First-principles data

PBEsol predicts that Ni1 Ru1 (No. 166) (under biaxial strain of +3% in the (0001) plane) has a mean atomic volume of 12.5 Å³ per atom.
HSE06@PBE predicts that Al1 B1 N1 P1 (No. 187) has a calculated minimum direct band gap of 1.589 eV.
PBE predicts that ordered NiGe0.5Si0.5 (No. 26) (under biaxial strain of -1.5% in the (100) plane) has a lattice parameter a of 3.508 Å, a unit-cell edge length b of 5.649 Å, a c lattice constant of 5.176 Å, a density of 7.061 g/cc, an avg. NN distance r_NN of 2.311 Å and a shortest bond length from Si to its first coordination sphere of 2.283 Å.
SevenNet-l3i5 (machine-learned potential) predicts that Hg1 Mg2 O3 (No. 71) has a formation energy from the elements of -1.72 eV/atom.
r2SCAN gives Co7 Ni1 (No. 25) (under biaxial strain of +1.5% in the (001) plane) a density of states N(E) averaged over approximately E_F ± 0.2 eV of 0.808 states/eV per atom, a degree of spin polarisation around E_F of -70.59 %, a maximum spin magnetic moment on a single atom of 1.857 μB, a strain energy per atom of 4.744 meV atom⁻¹ and a mean in-plane normal stress in the tension-positive convention of 4.537 GPa.
revPBE+D3(BJ) gives a free-standing 2D crystal of Bi2 Te3 a valence band maximum below the vacuum level of 5.28 eV.
revPBE gives Al1 As3 Ga2 (No. 44) (remark: without LO-TO splitting) a highest optical phonon frequency at Γ of 342 cm^-1.
vdW-DF gives Nb4CN3 (Cmmm) a density of states N(E) averaged over approximately E_F ± 0.2 eV of 0.432 states/eV per atom.